First-principles data

DFT (r2SCAN) gives an O atom (bonded to 2 In and 2 Zn; 3.73 Å from the defect) at interstitial H (charge -1; as a hydroxyl; nearest metals In at 2.6 Å, Zn at 2.6 Å, Ga at 3.0 Å, Ga at 3.0 Å and Ga at 3.1 Å) in low-density amorphous InGaZnO<sub>4</sub> (5.24 g/cm³) (remark: not checked against measurements; a learned potential made the glass; metals trap two of the electrons, and in HSE06 such forms are almost never as stable as charge +1; without the cell's charged background, about 0.2 eV higher per unit of positive charge; with the core hole its sign may differ) an initial-state O 1s core-level binding energy shift relative to the O average in the defect-free film of -0.13 eV and a defect-induced initial-state shift in the O 1s binding energy of the same atom of -0.03 eV.
one-shot HSE06 on r2SCAN+rVV10 orbitals and geometries predicts that a free-standing (-111) slab of monoclinic (P21/c) HfO<sub>2</sub> with 2 cation layers (2 F in place of one O, substitution density 4 per 44 Å² on each surface) (remark: not checked against measurements; it may have no barrier to the lower form; only metastable; the k-mesh can miss a band edge) has an electron affinity from the bulk CBM, averaged over both surfaces of 5.08 eV.
DFT-PBEsol predicts that rutile-type TiO<sub>2</sub> (I212121 phase, (001) thin film with +1% in-plane biaxial strain, axes as in undistorted rutile, a ≤ b) (remark: the same calculation in r2SCAN+rVV10 missed its lab check; its symmetry isn't settled; r2SCAN+rVV10 missed a lab check of how strain shifts anatase's soft mode; undoped rutile TiO2 comes out much too soft) has a frequency of the a-polarised soft phonon of 98 1/cm, a soft phonon frequency for polarization along b of 98 1/cm, a frequency of the c-polarised soft phonon of 93 1/cm, a proportion of the ionic dielectric response along a arising from the soft phonon of 0.17, a soft-mode fraction of the ionic dielectric tensor component ε<sub>ion</sub>,bb of 0.17 and a Δε<sub>soft</sub>/ε<sub>ion</sub> along c of 0.98.
DFT (r2SCAN) predicts that an In atom (bonded to 5 O; 2.73 Å from the defect) at interstitial H (charge -1; as a hydroxyl; nearest metals In at 2.6 Å, Zn at 2.7 Å, In at 2.7 Å, In at 2.7 Å and Zn at 2.8 Å) in non-crystalline In-Zn oxide of metal composition In:Zn = 2:1 (remark: not checked against measurements; a learned potential made the glass; it may ionize in a larger cell; metals trap two of the electrons, and in HSE06 such forms are almost never as stable as charge +1; without the cell's charged background, about 0.2 eV higher per unit of positive charge; with the core hole its sign may differ) has an initial-state In 1s core-level binding energy shift relative to the In average in the defect-free film of -0.21 eV and a defect-induced initial-state shift in the In 1s binding energy of the same atom of 0.03 eV.